First-principles data

Formula, Symmetry, System, Method, Remark, Highest optical phonon frequency at Γ [cm⁻¹]
CaLuLiS3, C2/m, -, DFT-PBEsol, without LO-TO splitting, 425
Co2MnIn, Fm-3m, -, DFT-HSE06, doubtful; without LO-TO splitting, 220
Ca2LaTaSe6, R-3, -, PET-OMat-S (machine-learned potential), without LO-TO splitting, 229
Na2Fe2OS2, I4/mmm, -, CHGNet 0.3.0 (machine-learned potential), without LO-TO splitting, 338
Ca3W2N6, I4/mmm, -3.6% (001) biaxial strain, DFT-r2SCAN, without LO-TO splitting, 911
ordered In0.2Ga0.8Sb, I-4m2, -, DFT-r2SCAN, without LO-TO splitting, 223
BaScAgSe3, Cmcm, -, DFT-HSE06, without LO-TO splitting, 229
BaSrGa2Si2, P4mm, -, DFT-PBEsol, without LO-TO splitting, 261
L12 NbRh3, -, +3% (110) biaxial strain, DFT-HSE06, without LO-TO splitting, 245
BaNi2Cu3, P6/mmm, -, DFT-PBEsol, without LO-TO splitting, 255
NbP2, C2/m, +1.2% uniaxial strain along [010], PET-OMat-S (machine-learned potential), without LO-TO splitting, 392
Ni2InSb, P-6m2, -, DFT-PBEsol, without LO-TO splitting, 260